DFT results

ordered Mg₀.₅Zn₀.₅O (space group Cmmm, no. 65), biaxially strained by +0.75% in the (001) plane
functional: PET-OMAD-S (machine-learned potential)
Tr(κ_L)/3 at 300 K: 25.88 W/m-K
Tr(κ_L)/3 at 300 K with zero isotopic mass variance: 27.37 W/m-K

CdMgC₂N₄ (space group R3̄m, no. 166), m/n superlattice, m = 2, n = 2
functional: PET-OMat-S (machine-learned potential)
Tr(κ_L)/3 at 300 K: 3.695 W/m-K
lattice contribution to the thermal conductivity normal to the c axis at 300 K: 3.853 W/m-K
lattice thermal conductivity κ_L along c at 300 K: 3.377 W/m-K
Tr(κ_L)/3 at 300 K with zero isotopic mass variance: 3.717 W/m-K